{"formula": "AlN(10-10), with one OH on each top Al and one H on each top N, after adsorbing 1.1 HF per nm²", "case": "0.93 nm² cell", "xc": "r²SCAN+rVV10", "remark": "a rebuilt layer, which a real surface needn't reach; from a provisional projection; the starting surface has a lower form", "mean H-N ICOHP (added H bonded to 1 N) [eV]": -8.78, "mean H-N bond order ICOBI (added H bonded to 1 N)": 0.90}
{"formula": "aminated monoclinic HfO2(001) (3.8 bridging NH2/nm², 3.8 bridging OH/nm²) after adsorption of 5.7 HF/nm²", "case": "1.05 nm² cell", "xc": "r²SCAN+rVV10", "remark": "a rebuilt layer, which a real surface needn't reach; from a provisional projection; the starting surface has a lower form", "mean H-N ICOHP (added H bonded to 1 N) [eV]": -8.83, "mean H-N bond order ICOBI (added H bonded to 1 N)": 0.87}